First-principles data

Formula  Symmetry  System  Functional  Remark  Result
Rb$_2$TeSe$_2$  Cmc2$_1$, no. 36  (110) face, Rb termination above Se and Te, from the bulk band edges  HSE  -  EA 2.9 eV
ScPdGa$_2$  Cmcm, no. 63  (110) face, Sc termination above Pd  r²SCAN  -  displacement of surface scandium atoms away from the middle of the slab -0.31 Å
gunningite (ZnSO$_4$·H$_2$O)  -  (11-1) face, O termination above SOH, from the bulk band edges  HSE  -  EA 3.2 eV
alpha-quartz SiO$_2$  P3$_2$21, no. 154  substitutional C impurity at the Si site next to a substitutional C impurity at the Si site (C$_\text{Si}$–C$_\text{Si}$)  HSE  -  E$_{bind}$ (energy cost of separating the pair) for C$_\text{Si}^{0}$ + C$_\text{Si}^{+}$ ⇌ (C$_\text{Si}$–C$_\text{Si}$)$^{+}$ 1.13 eV
YRu$_2$P$_2$  I4/mmm, no. 139  (001) face, P termination above 2 Ru  r²SCAN  -  workfunction 5.0 eV
RbCu$_2$VS$_4$  Ama2, no. 40  native S interstitial (S$_\text{i}$)  r2SCAN with HSE06 band edges  -  unpaired-electron count n$_{unp}$ at a net charge of +1 1; unpaired-electron count n$_{unp}$ at a net charge of 0 0.00; unpaired-electron count n$_{unp}$ at a net charge of -1 1
corundum (Al$_2$O$_3$)  -  substitutional C impurity at the Al site next to a native O interstitial (C$_\text{Al}$–O$_\text{i}$)  PBE0  some electrons of C_Al–O_i(-5) may be the host's own; C_Al–O_i(-5) may not be converged; C_Al–O_i(-7) is lower with its parts further apart; the host may rearrange around C_Al–O_i(-7); some electrons of C_Al–O_i(-7) may be the host's own; C_Al–O_i(-7) may not be converged  charge-state transition level (5-/7-) referenced to the VBM 8.06 eV
Mg$_2$Ge$_{0.486}$Si$_{0.514}$  Fm-3m, no. 225  random-alloy phase  r²SCAN  -  mean first-shell distance R for Mg–Ge pairs 2.75 Å; mean first-shell distance R for Mg–Si pairs 2.75 Å
Ca$_3$CuIrO$_6$  C2/c, no. 15  (110) face, O termination above Ca, from the bulk band edges  r²SCAN  -  EA 3.6 eV
La$_3$Ge$_3$Cl$_2$  C2/m, no. 12  (100) face, Cl termination above Cl and La  r2SCAN+rVV10  -  direction-averaged surface stress (tensile positive) 0.1 N/m
LaTi0.25Pd0.75O3  Pnma  random alloy  r2SCAN+U  -  mean first-shell distance R for Ti–O pairs 1.98 Å; mean first-shell distance R for Pd–O pairs 2.14 Å
orthorhombic AgGaS$_2$  -  substitutional N impurity at the S site (N$_\text{S}$), site 4a at 0.06 0.61 0.65  r2SCAN with HSE06 band edges  -  charge-state transition level (0/-) referenced to the VBM 0.80 eV; charge-state transition level (0/-) under the CBM 1.58 eV
BiGaAl$_2$O$_6$  C2/c, no. 15  (100) face, AlO$_2$ termination above O, from the bulk band edges  r²SCAN  -  E$_{vac}$ − E$_{VBM}$ 6.9 eV
AgGaGeO$_4$  I-4, no. 82  (110) face, O termination above Ge, from the bulk band edges  r²SCAN  -  EA 5.8 eV
La$_3$CuO$_2$S$_3$  Pnma, no. 62  substitutional Zr impurity at the La site (Zr$_\text{La}$), site 4c at 0.29 0.25 0.39  DD-RSH-CAM  further charges may be stable  charge-state transition level (+/0) referenced to the VBM 2.12 eV; charge-state transition level (+/0) under the CBM 0.03 eV
zincite (ZnO)  -  substitutional Sn impurity at the Zn site next to H in an interstitial position (Sn$_\text{Zn}$–H$_\text{i}$)  r²SCAN  Sn_Zn–H_i(+3) is lower with its parts further apart  E$_{bind}$ (energy cost of separating the pair) for Sn$_\text{Zn}^{2+}$ + H$_\text{i}^{+}$ ⇌ (Sn$_\text{Zn}$–H$_\text{i}$)$^{3+}$ -0.95 eV
zinc-blende MgSe  F-43m, no. 216  substitutional Li impurity at the Mg site (Li$_\text{Mg}$), in the growth that favours it most  r2SCAN+rVV10 with HSE06 band edges  further charges may be stable  energy of formation for net charge +1 with the electron chemical potential at the VBM 1.18 eV; energy of formation for net charge 0 with the electron chemical potential at the VBM 0.97 eV; energy of formation for net charge -1 with the electron chemical potential at the VBM 2.22 eV
La$_5$Sb$_3$Br  P6$_3$/mcm, no. 193  (10-10) face, LaSbBr termination above La and, on the other side, La termination above La and Sb  r2SCAN+rVV10  -  mean surface excess energy per unit area 0.94 J/m^2; mean surface stress (f$_{xx}$ + f$_{yy}$)/2 (tension positive) 0.6 N/m
scheelite-type SrZnF$_4$  -  substitutional Y impurity at the Sr site (Y$_\text{Sr}$), in the growth that favours it most  r2SCAN with HSE06 band edges  -  formation energy (E$_F$ = E$_g$/2) -1.13 eV
Y$_2$AgAu$_3$Al$_4$  P-4m2, no. 115  (100) face, YAu$_2$Al$_2$ termination above YAgAuAl$_2$  r²SCAN  -  workfunction 4.3 eV
MnIn$_2$Se$_2$S$_2$  R3m, no. 160  -  r2SCAN+rVV10  -  first-neighbor distance r(In–S) 2.46 Å; first-neighbor distance r(Mn–S) 2.46 Å; first-neighbor distance r(Mn–Se) 2.46 Å; first-neighbor distance r(In–Se) 2.59 Å
α-quartz GeO2  P3121  N on O's site next to a vacancy of O  HSE  N_O–v_O(+2) has rearranged away from the named sites; a lower state of N_O–v_O(+2) may be missing  E$_{bind}$ (energy cost of separating the pair) for N$_\text{O}^{0}$ + V$_\text{O}^{2+}$ ⇌ (N$_\text{O}$–V$_\text{O}$)$^{2+}$ 0.57 eV
ordered Mg$_{0.5}$Zn$_{0.5}$O  Pmc2$_1$, no. 26  Zn-site vacancy (V$_\text{Zn}$), in the growth that favours it most  r2SCAN with HSE06 band edges  further charges may be stable  energy of formation for net charge -1 with the electron chemical potential at the VBM 5.80 eV; energy of formation for net charge -2 with the electron chemical potential at the VBM 8.13 eV
2H-WSe2  P63/mmc  O on Se's site next to Ta on W's site  HSE  -  total spin moment for q = 0 1 Bohr magnetons; total spin moment for q = -1 0 Bohr magnetons